RPBE on r²SCAN+rVV10 geometries run on slab of Pca2_1 Hf0.5Zr0.5O2(111) in contact on both sides with the (111) surface of short-circuited iridium electrodes, 6 cation planes thick, ordered alloy, fcc Ir strained to fit the film, abrupt single-domain model, polarization counted from cubic fluorite, polarized from bottom to top, with one O vacancy in the outermost layer at the top interface, one per 45 Å², neutral cell (remark: not checked against measurements) finished: vacancy formation energy (relative to O2 at 0 K, uncorrected) = 2.69 eV
PBEsol on r²SCAN+rVV10 geometries run on (0001)-oriented wurtzite Al0.67Sc0.33N between shorted (110)-oriented molybdenum electrodes, 8 cation planes thick, ordered alloy with zigzag chains of the rarer cation, bcc Mo strained to fit the film, abrupt single-domain model, polarized from bottom to top, with one N vacancy in the layer of cation plane 7 from the bottom, one per 83 Å², neutral cell (remark: not checked against measurements; includes a slide or shear of the stack) finished: vacancy formation energy (relative to N2 at 0 K, uncorrected) = 3.94 eV